Calculated properties

C8H6Te2 in P21/c, monoclinic, 1 GPa / HSE06+D3 / theoretical band gap 2.57 eV
HfCaN2 in P4/nmm, tetragonal / HSE06 / theoretical band gap 2.86 eV
GaNi3Ca2 in R-3m, rhombohedral / SevenNet-l3i5 (machine-learned potential) (remark: without LO-TO splitting) / highest zone-center phonon frequency 240 cm⁻¹
BiSbTe3, two-dimensional crystal / HSE06@PBE / theoretical band gap 1.23 eV
cubic VSrO3 in Pm-3m, cubic, +2.25% shear deformation between [110] and [001] / LDA (remark: doubtful: the k-mesh, or the interpolation on it, may be too coarse) / net magnetic moment 0.06 μB per atom
Zn4Pd3Mn in P4/mmm, tetragonal, (001) plane strained biaxially by +2% / r2SCAN / density of states within about 0.2 eV of the Fermi level 0.415 states/eV per atom / spin polarisation near the Fermi level -26.84 % / largest spin moment on one atom 3.601 μB
PdFe2Te4 in C2/m / PET-OMat-S (machine-learned potential) / volume 22.0 Å³ per atom
Pb3Pd2Hf3 in P-62m, hexagonal / PET-MAD-S 1.6 (machine-learned potential) / formation energy -0.30 eV per atom
CoFeSi in P63/mmc, hexagonal / r2SCAN / formation energy -0.27 eV per atom
WTa6 in C2/m, monoclinic, (010) biaxial strain, ε∥ = +4.5%, ε⊥ = 0 / r2SCAN / density of states within about 0.2 eV of the Fermi level 1.148 states/eV per atom / energy relative to the unstrained cell 92.71 meV/atom / mean in-plane stress, positive in tension 16.96 GPa
Ga4Rh6NbTi in Cmmm, orthorhombic / PBEsol (remark: without LO-TO splitting) / highest zone-center phonon frequency 272 cm⁻¹
SnGeSSe in P2/m / MS-B86bl / formation energy -0.18 eV per atom